DFT results

monoclinic Ga2O3, Mg atom occupying a Ga lattice site, charge +1, spin 1, on the Ga site with 6 O at a mean 2.00 Å, about C1 symmetry, nucleus: O with 2 Ga at 1.90 Å and 1 Mg at 2.07 Å, 3.0 Å from the atom with the most spin
functional: PBEsol on HSE06 geometries
¹⁷O A_iso: -18.6 MHz
b(¹⁷O) in A∥ = a + 2b: -33.9 MHz
nuclear quadrupole coupling constant of ¹⁷O: -3.49 MHz
Voronoi atomic spin population ρ: 0.445 electrons

O interstitial in amorphous In-Ga-Zn-O (In:Ga:Zn = 1:4:1), mean over sites
functional: HSE06
remark: a learned potential made the glass; not checked against measurements, and a related check on crystals missed
E(0/-2) - E_VBM: 1.68 eV

the reactant complex of the gas-phase addition WO2Cl2 + CH3OH → WO(CH3O)(OH)Cl2, singlet
functional: ωB97X-D3(BJ)
H-O bond length (bond that breaks during the reaction): 0.97 angstrom
Mayer bond order of the reaction's scissile H–O bond: 0.94
d(W–O) for the bond formed by the reaction: 2.25 angstrom
Mayer bond index of the W-O bond that the reaction creates: 0.34
d(H–O) for the bond formed by the reaction: 3.13 angstrom
Mayer bond index of the H-O bond that the reaction creates: 0.00

surface reaction acac(ads) + O(ads) → CH3C(O)CHC(CH2)O(ads) + OH(ads) on Rh(111), acac: acetylacetonate
functional: harmonic transition-state theory on rev-vdW-DF2
remark: this method missed its lab check on barriers
common logarithm of the rate constant of the forward reaction in s⁻¹ per site, at 200 °C and unit coverages: 3.2
common logarithm of the rate constant of the forward reaction in s⁻¹ per site, at 300 °C and unit coverages: 5.0
common logarithm of the rate constant of the forward reaction in s⁻¹ per site, at 400 °C and unit coverages: 6.3
base-10 logarithm of the per-site reverse rate constant in s⁻¹ at 300 °C and unit coverages: 4.2